Calculated properties

* Si jump along O-Si⁴⁺-O around site 16 (Si-O-Si bond angles of 139° and 152°) in Si(111)/SiO2 interface model A strained by +4.0%: PET-MAD (a learned potential) E_form vs. the atom in crystalline Si 3.65 eV, ΔE of the hop 1.11 eV
* elementary germanium diffusion step from O to O past Si⁴⁺ at the interface of SiO2 with (110)-oriented silicon (structural model A, site 1, Si-O-Si bridges of 125° and 138°): HSE06 E_form vs. the atom in crystalline Si 3.99 eV, ΔE of the hop 0.391 eV
* Tl hopping along O-Si⁴⁺-O at a Si(110)/SiO2 interface, model A (around 17: Si-O-Si 135° and 117°) at -8.0% strain: PET-MAD (a learned potential) E_form vs. the atom in crystalline Si -2.21 eV, ΔE of the hop 4.23 eV
* C diffusion hop along (NH)_O–Si⁴⁺–O in Si(110)/SiO2 interface model A at a strain of -3.5% (around site 17, ∠Si–O–Si = 135° and 117°): PET-MAD (a learned potential) E_form vs. the atom in crystalline Si 3.37 eV, ΔE of the hop 2.08 eV
* Sb migration along Si³⁺–O–Si⁴⁺ at a rough Si(001)/SiO2 interface under +5.0% strain (across bridge 28, Si–O–Si angle 163°): HSE06 (CP2K, on relaxed structures, mesh: 1, test path: True) E_form vs. the atom in crystalline Si 4.11 eV, migration barrier height ΔE_m 0.266 eV
* oxygen diffusion step across site 21 (Si–O–Si = 130°) of amorphous SiO2 network model G, following Si(IV)–NH–Si(IV) with NH on the O site: r2SCAN (VASP, relaxed, test path: True) E_form vs. the atom in crystalline Si 2.63 eV, migration barrier height ΔE_m 1.28 eV
* As hopping along Si⁰-Si¹⁺-O at a Si(111)/SiO2 interface, model A (entry 36: Si-Si 2.37 Å, Si-O-Si 139°) at +0.4% strain: PET-MAD (a learned potential) E_form vs. the atom in crystalline Si 2.01 eV, ΔE of the hop 2.49 eV
* Pb hopping along Si⁰-Si³⁺-O at a Si(001)/SiO2 interface, model A (entry 5: Si-Si 2.33 Å, Si-O-Si 131°) at +4.2% strain: HSE06 (VASP, on a learned potential's structure) E_form vs. the atom in crystalline Si 2.19 eV, ΔE of the hop 1.26 eV